Computed values

Compound; Symmetry; Theory; Remark; Average Hf-site bond length (6 nearest neighbors) [Å]
ordered Hf0.5Zr0.5Se2; P2/m, No. 10; r2SCAN+rVV10; -; 2.668
Mg2HfO4; C2/m, No. 12; DFT-r2SCAN; -; 2.095
HfMoSe4; Cm; r2SCAN+D3(BJ); -; 2.648
HfGeO4; P21/c; DFT-r2SCAN; -; 2.067
SrHfTeO6; P312; DFT-r2SCAN; doubtful: two programs disagree under PBEsol; 2.079
HfSn3S6Se2; C2, No. 5; DFT-PBEsol; -; 2.597
HfPtS4; P2/m, No. 10; r2SCAN+rVV10; -; 2.533
SnHfSSe3; Pm, No. 6; r2SCAN+rVV10; -; 2.647
Pb3HfTi2O9; Pm, No. 6; DFT-r2SCAN; -; 2.079
Cd4HfSiO8; P2/m, No. 10; DFT-r2SCAN; -; 2.075
Hf4CoSe8; C2/m, No. 12; DFT-r2SCAN; -; 2.680